With optB88-vdW//r2SCAN+rVV10, we obtain for the reaction RuCpEt(CO)2 → Ru(C5H5)Et(CO)* + CO* (RuCpEt(CO)2 = dicarbonyl(cyclopentadienyl)(ethyl)ruthenium) at a full inhibitor layer of aniline (bound by aniline → C6H6N* + ½ H2; 5.4 per nm²), less one molecule per cell, on clean copper (111) surface (1.48 nm² supercell) (remark: not checked against measurements; a lower path may exist; a surface atom is drawn up, over an unknown barrier; from a constrained structure, not a true saddle; the inhibitors move aside, over an unknown barrier) an apparent barrier (transition state vs. separated reactants) of 2.65 eV, an activation barrier relative to the adsorbed state of 3.39 eV and a shift of the transition-state energy by the inhibitor, inhibited less uninhibited surface, each at its best site of 2.88 eV.
Calculations on the reaction Hf(NMe2)4 → C8H23HfN4* + H* (by C-H scission; Hf(NMe2)4 = tetrakis(dimethylamido)hafnium) at a full inhibitor layer of (dimethylamino)dimethyl(3,3,3-trifluoropropyl)silane (bound by SiMe2(C2H4CF3)(NMe2) → SiC6H13NF3* + CH3*; 1.3 per nm²), less one molecule per cell, on clean tungsten (110) surface (1.48 nm² supercell) with rev-vdW-DF2//r2SCAN+rVV10 (remark: not checked against measurements) yield an apparent barrier (transition state vs. separated reactants) of -2.04 eV, an activation barrier relative to the adsorbed state of 0.38 eV, a shift of the transition-state energy by the inhibitor, inhibited less uninhibited surface, each at its best site of 1.00 eV and a reaction energy with the products still adsorbed, referenced to the separated reactants of -3.23 eV.
With HSE06-D3(BJ)//r2SCAN+rVV10, we obtain for the reaction O-H* + Cu(hfac)2 → O-Cu(hfac)* + Hhfac (Cu(hfac)2 = bis(hexafluoroacetylacetonato)copper) at a full inhibitor layer of (dimethylamino)trimethylsilane (bound by SiMe3(NMe2) + H* → SiC3H9* + C2H7N; 2.8 per nm²) on amorphous SiO2 with 4.1 OH per nm² (1.45 nm² cell) (remark: not checked against measurements; one patch of a glass that a learned potential made; the slab has a lower form) an apparent barrier (transition state vs. separated reactants) of 1.66 eV, a shift of the transition-state energy by the inhibitor, inhibited less uninhibited surface, each at its best site of 2.00 eV, a reaction energy with the products still adsorbed, referenced to the separated reactants of 1.48 eV and a reaction energy between isolated reactants and isolated products of 0.72 eV.
With r2SCAN+rVV10, we obtain for the reaction O-H* + HfCl4 → O-HfCl3* + HCl at a full inhibitor layer of phenylphosphonic acid (bound by PhPO3H2 + OH* → PC6H5O3* + H* + H2O; 3.3 per nm²) on amorphous HfO2 surface with an OH density of 6.7 nm⁻² (1.19 nm² supercell) (remark: not checked against measurements; an unconfirmed saddle; one patch of a glass that a learned potential made) an apparent barrier (transition state vs. separated reactants) of -0.02 eV, an activation barrier relative to the adsorbed state of 1.06 eV and a shift of the transition-state energy by the inhibitor, inhibited less uninhibited surface, each at its best site of 1.62 eV.
Calculations on the reaction F* + HfCl4 → Cl* + HfFCl3 at a full inhibitor layer of (dimethylamino)trimethylsilane (bound by SiMe3(NMe2) → SiMe3(NMe2)*; 0.9 per nm²) on amorphous Al2O3 with 7.2 F per nm² (1.11 nm² cell) with HSE06-D3(BJ)//r2SCAN+rVV10 (remark: not checked against measurements; from a constrained structure, not a true saddle; one patch of a glass that a learned potential made; the slab has a lower form) yield an apparent barrier (transition state vs. separated reactants) of -0.86 eV, an activation barrier relative to the adsorbed state of 0.64 eV and a shift of the transition-state energy by the inhibitor, inhibited less uninhibited surface, each at its best site of -0.04 eV.
With r2SCAN+rVV10, we obtain for the reaction O-H* + HfCl4 → O-HfCl3* + HCl at a full inhibitor layer of butylphosphonic acid (bound by BuPO3H2 → PC4H10O3* + H*; 2.8 per nm²), less one molecule per cell, on wurtzite-structure (B4) CoO(0001) with 5.7 bridging OH per nm², standing in for the native oxide of cobalt (1.40 nm² supercell) (remark: not checked against measurements; from a constrained structure, not a true saddle) an apparent barrier (transition state vs. separated reactants) of -1.34 eV, an activation barrier relative to the adsorbed state of 1.74 eV and a shift of the transition-state energy by the inhibitor, inhibited less uninhibited surface, each at its best site of 1.18 eV.
With ωB97M-V//r2SCAN+rVV10, we obtain for the reaction O-[C3H9Si]* + HfCl4 → O-HfCl3* + [C3H9Si]Cl at a full inhibitor layer of (dimethylamino)trimethylsilane (bound by SiMe3(NMe2) + H* → SiC3H9* + C2H7N; 3.4 per nm²) on OH/H-terminated Si(100)-(2×1) (one of each per dimer, all OH on the same side of the dimer row) (1.18 nm² supercell) (remark: not checked against measurements; from a constrained structure, not a true saddle) an apparent barrier (transition state vs. separated reactants) of 2.71 eV and an activation barrier relative to the adsorbed state of 3.06 eV.
Calculations on the reaction Hf(NEtMe)4 → Hf(NEtMe)3* + NEtMe* (Hf(NEtMe)4 = tetrakis(ethylmethylamido)hafnium) on bare WC(0001) with W termination (0.88 nm² supercell) with rev-vdW-DF2//r2SCAN+rVV10 (remark: r2SCAN+rVV10 missed its lab check on barriers; crowded by its periodic images) yield an apparent barrier (transition state vs. separated reactants) of -2.67 eV.
With r2SCAN+rVV10, we obtain for the reaction Si(OH)(OtBu)3 → Si(OH)(OtBu)2* + OtBu* (Si(OH)(OtBu)3 = tris(tert-butoxy)(hydroxy)silane) at a full inhibitor layer of aniline (bound by aniline → C6H6N* + ½ H2; 2.6 per nm²), less one molecule per cell, on clean molybdenum (110) surface (1.54 nm² supercell) (remark: not checked against measurements) an apparent barrier (transition state vs. separated reactants) of 1.13 eV, an activation barrier relative to the adsorbed state of 2.58 eV, a shift of the transition-state energy by the inhibitor, inhibited less uninhibited surface, each at its best site of 2.81 eV and a reaction energy with the products still adsorbed, referenced to the separated reactants of -0.05 eV.
With optB88-vdW//r2SCAN+rVV10, we obtain for the reaction [C4H9S]* + MoCl5 → Cl* + [C4H9S]MoCl4 at a full inhibitor layer of butanethiol (bound by BuSH → C4H9S* + ½ H2; 5.4 per nm²), less one molecule per cell, on clean platinum (111) surface (1.67 nm² supercell) (remark: not checked against measurements; a lower path may exist; from a constrained structure, not a true saddle; the products lie above the transition state; the top may be a constrained point on the way into the layer) an apparent barrier (transition state vs. separated reactants) of -1.24 eV.
With optB88-vdW//r2SCAN+rVV10, we obtain for the reaction MoO2Cl2 → MoO2Cl* + Cl* at a full inhibitor layer of 1,3-diisopropylimidazol-2-ylidene (bound by IiPr → C9H15N2* + ½ H2; 1.7 per nm²) on bare TiN(100) (1.78 nm² cell) (remark: not checked against measurements; from a constrained structure, not a true saddle; its electronic state is in doubt) an apparent barrier (transition state vs. separated reactants) of -2.92 eV, an activation barrier relative to the adsorbed state of 0.70 eV and a shift of the transition-state energy by the inhibitor, inhibited less uninhibited surface, each at its best site of 0.56 eV.
With optB88-vdW//r2SCAN+rVV10, we obtain for the reaction Ru(EtCp)2 → C14H17Ru* + H* (by C-H scission; Ru(EtCp)2 = bis(ethylcyclopentadienyl)ruthenium) at a full inhibitor layer of butylphosphonic acid (bound by BuPO3H2 + OH* → PC4H10O3* + H2O; 3.8 per nm²), less one molecule per cell, on amorphous RuO2 film on Ru(0001) bearing 3.8 OH/nm² (model of the native oxide on Ru) (1.57 nm² supercell) (remark: not checked against measurements; a higher saddle may lie on the way; an unconfirmed saddle; its electronic state is in doubt; one patch of a glass that a learned potential made; the reference layer relaxed to a lower form) an apparent barrier (transition state vs. separated reactants) of 1.10 eV, an activation barrier relative to the adsorbed state of 2.35 eV and a shift of the transition-state energy by the inhibitor, inhibited less uninhibited surface, each at its best site of 1.63 eV.
Calculations on the reaction Ru(EtCp)2 → Ru(EtCp)* + EtCp* (Ru(EtCp)2 = bis(ethylcyclopentadienyl)ruthenium) on NiSi(010) without adsorbates, in the Pnma convention that takes b as the shortest axis (1.13 nm² supercell) with optB88-vdW//r2SCAN+rVV10 (remark: r2SCAN+rVV10 missed its lab check on barriers; a higher saddle may lie on the way; crowded by its periodic images; the slab has a lower form) yield an apparent barrier (transition state vs. separated reactants) of -1.61 eV.
With rev-vdW-DF2//r2SCAN+rVV10, we obtain for the reaction HfCl4 → HfCl3* + Cl* at a full inhibitor layer of aniline (bound by aniline + OH* → C6H6N* + H2O; 3.3 per nm²) on (0001) facet of hexagonal La2O3 bearing 10.0 hydroxyl (OH) groups per square nanometer (1.20 nm² supercell) (remark: not checked against measurements; from a constrained structure, not a true saddle; other bonds change too; the slab has a lower form; the surface has many forms, and lower ones may exist; the top may be a constrained point on the way into the layer) an apparent barrier (transition state vs. separated reactants) of 0.19 eV and a shift of the transition-state energy by the inhibitor, inhibited less uninhibited surface, each at its best site of 2.92 eV.
Calculations on the reaction MoCl5 → MoCl4* + Cl* at a full inhibitor layer of butylphosphonic acid (bound by BuPO3H2 → PC4H10O3* + ½ H2; 5.4 per nm²) on bare Co(0001) (1.47 nm² cell) with rev-vdW-DF2//r2SCAN+rVV10 (remark: not checked against measurements; a surface atom is drawn up, over an unknown barrier; from a constrained structure, not a true saddle; the true top may be higher) yield an apparent barrier (transition state vs. separated reactants) of 3.73 eV.
Calculations on the reaction Ru(tmm)(CO)3 → C7H5O3Ru* + H* (by C-H scission; Ru(tmm)(CO)3 = tricarbonyl(trimethylenemethane)ruthenium) at a full inhibitor layer of butylsilane (bound by SiH3(nBu) → SiC4H10* + H2; 6.3 per nm²) on clean ruthenium (0001) surface (1.57 nm² supercell) with rev-vdW-DF2//r2SCAN+rVV10 (remark: not checked against measurements; a surface atom is drawn up, over an unknown barrier; from a constrained structure, not a true saddle; the reference layer relaxed to a lower form) yield an apparent barrier (transition state vs. separated reactants) of 8.18 eV, an activation barrier relative to the adsorbed state of 8.49 eV and a shift of the transition-state energy by the inhibitor, inhibited less uninhibited surface, each at its best site of 11.22 eV.
With r2SCAN+rVV10, we obtain for the reaction O-H* + Hf(NMe2)4 → O-Hf(NMe2)3* + HNMe2 (with further changes of bonds; Hf(NMe2)4 = tetrakis(dimethylamido)hafnium) on GaN(0001) surface terminated by OH on three quarters of the top Ga and by H2O on the remaining quarter (1.05 nm² supercell) (remark: this method missed its lab check on barriers; a lower path may exist; the polar slab has an unscreened field; the slab has a lower form) an apparent barrier (transition state vs. separated reactants) of -0.80 eV.
With HSE06-D3(BJ)//r2SCAN+rVV10, we obtain for the reaction MoCl5 → MoCl4* + Cl* at a full inhibitor layer of 3-hexyne (bound by hexyne + H* → C6H11*; 2.7 per nm²), less one molecule per cell, on amorphous WO3, OH coverage 4.1 nm⁻² (native WOx model) (1.46 nm² supercell) (remark: not checked against measurements; one patch of a glass that a learned potential made) an apparent barrier (transition state vs. separated reactants) of -0.05 eV, an activation barrier relative to the adsorbed state of 0.93 eV, a shift of the transition-state energy by the inhibitor, inhibited less uninhibited surface, each at its best site of 0.90 eV and a reaction energy with the products still adsorbed, referenced to the separated reactants of -1.07 eV.
Calculations on the reaction MoCl5 → MoCl4* + Cl* at a full inhibitor layer of acetylacetone (enol) (bound by Hacac + OH* → C5H7O2* + H2O; 3.0 per nm²) on m-ZrO2(-111) hydroxylated with 4.5 bridging OH nm⁻² (1.33 nm² supercell) with r2SCAN+rVV10 (remark: not checked against measurements; the inhibitors move aside, over an unknown barrier; the top may be a constrained point on the way into the layer) yield an apparent barrier (transition state vs. separated reactants) of 0.93 eV and a shift of the transition-state energy by the inhibitor, inhibited less uninhibited surface, each at its best site of 3.86 eV.
With HSE06-D3(BJ)//r2SCAN+rVV10, we obtain for the reaction HfCp(NMe2)3 → Hf(C5H5)(NMe2)2* + NMe2* (HfCp(NMe2)3 = (cyclopentadienyl)tris(dimethylamido)hafnium) on wurtzite ZnO(0001) surface hydroxylated with 5.6 OH/nm² at bridging sites (1.08 nm² supercell) (remark: r2SCAN+rVV10 missed its lab check on barriers; the polar slab has an unscreened field; the saddle may be that of another motion) an apparent barrier (transition state vs. separated reactants) of -1.61 eV.
With optB88-vdW//r2SCAN+rVV10, we obtain for the reaction [C2H3O2]* + MoCp2H2 → H* + [C2H3O2]MoH(C5H5)2 (MoCp2H2 = bis(cyclopentadienyl)dihydridomolybdenum) at a full inhibitor layer of acetic acid (bound by AcOH + NH2* → C2H3O2* + NH3; 4.3 per nm²), less one molecule per cell, on amorphous Si3N4 with 4.3 NH2 and 4.3 NH per nm² (1.16 nm² cell) (remark: not checked against measurements; a higher saddle may lie on the way; an unconfirmed saddle; its edge-sharing tetrahedra may be unusually reactive; one patch of a glass that a learned potential made; the slab has a lower form) an apparent barrier (transition state vs. separated reactants) of 2.00 eV and an activation barrier relative to the adsorbed state of 3.05 eV.
Calculations on the reaction [C4H9S]* + HfCl4 → Cl* + [C4H9S]HfCl3 at a full inhibitor layer of butanethiol (bound by BuSH → C4H9S* + ½ H2; 7.0 per nm²) on clean rhodium (111) surface (0.99 nm² supercell) with rev-vdW-DF2//r2SCAN+rVV10 (remark: not checked against measurements; an inhibitor lifts off the surface, over an unknown barrier; from a constrained structure, not a true saddle; its electronic state is in doubt; r2SCAN+rVV10's magnetism here may be an artefact) yield an apparent barrier (transition state vs. separated reactants) of 3.55 eV and an activation barrier relative to the adsorbed state of 3.77 eV.
With r2SCAN+rVV10, we obtain for the reaction O-H* + Ru(EtCp)2 → O-Ru(EtCp)* + EtCpH (Ru(EtCp)2 = bis(ethylcyclopentadienyl)ruthenium) at a full inhibitor layer of bis(dimethylamino)dimethylsilane (bound by SiMe2(NMe2)2 + H* → SiC4H12N* + C2H7N; 2.0 per nm²), less one molecule per cell, on amorphous MoO3 with an OH density of 4.1 nm⁻², as a model of native Mo oxide (1.46 nm² supercell) (remark: not checked against measurements; from a constrained structure, not a true saddle; one patch of a glass that a learned potential made) an apparent barrier (transition state vs. separated reactants) of 0.87 eV and a shift of the transition-state energy by the inhibitor, inhibited less uninhibited surface, each at its best site of 1.00 eV.
Calculations on the reaction [C6H5N]H* + Hf(NMe2)4 → [C6H5N]Hf(NMe2)3* + HNMe2 (Hf(NMe2)4 = tetrakis(dimethylamido)hafnium) at a full inhibitor layer of aniline (bound by aniline → C6H6N* + H*; 3.6 per nm²), less one molecule per cell, on clean CoSi2(111) terminated by a Si-Co-Si trilayer (1.10 nm² supercell) with optB88-vdW//r2SCAN+rVV10 (remark: not checked against measurements; an unconfirmed saddle; the true top may be higher) yield an apparent barrier (transition state vs. separated reactants) of -0.45 eV and an activation barrier relative to the adsorbed state of 0.76 eV.
With optB88-vdW//r2SCAN+rVV10, we obtain for the reaction MoO2Cl2 → MoO2Cl* + Cl* at a full inhibitor layer of bis(dimethylamino)dimethylsilane (bound by SiMe2(NMe2)2 → SiC4H12N* + C2H6N*; 1.3 per nm²) on bare cubic TaN(100), distorted (1.54 nm² supercell) (remark: not checked against measurements; from a constrained structure, not a true saddle; its electronic state is in doubt; the ideal slab's distortion is peculiar to this cell) an apparent barrier (transition state vs. separated reactants) of -5.26 eV and a shift of the transition-state energy by the inhibitor, inhibited less uninhibited surface, each at its best site of -0.18 eV.